Task: estimate the r2SCAN+rVV10 shifted to the HSE06 gap result for calcium monotelluride (CaTe) (P6$_{3}$/mmc).
Answer: computed onset energy in excess of the band gap E$_{g}$ 0.68 eV, photon energy hν at the 10 per micron onset of direct absorption 3.56 eV, direct-transition absorption coefficient α(589 nm) 0.00 per μm and ideal PCE at 0.5 μm absorber thickness (direct transitions only) 3.5 %

Q: What does DFT (r2SCAN) give for TlTiHF$_{6}$ (P1)?
A: The effective mass of holes in the [111] direction is 1.4 m0, the hole effective mass along a direction 21° from [1$\bar{1}$$\bar{1}$] is 1.8 m0 and the hole effective mass along a direction 2° from [01$\bar{1}$] is 7.8 m0.

Task: estimate the DFT (r2SCAN) result for ScZrZn2 (Cmcm).
Answer: Sc–Zn nearest-neighbor distance 2.86 angstrom and Zr–Zn nearest-neighbor distance 2.87 angstrom

Q: What does DFT (r2SCAN) give for La4AuZn3 (P4/mmm)?
A: The mean La Bader volume is 25.0 Å^3, the mean Au Bader volume is 31.3 Å^3 and the mean Zn Bader volume is 27.0 Å^3.